Simulation summary

Compound  System  Method  Remark  Segregation energy from its most stable form, off the lattice sites beside an empty Ni site, in bulk NiSi2 (negative if bound) (most stable site) [eV]
Ti_Ni at the Σ11 (113)[11̄0] symmetric tilt grain boundary in CaF2-type NiSi₂  one impurity atom per 0.72 nm²  RPBE  not checked against measurements  -0.84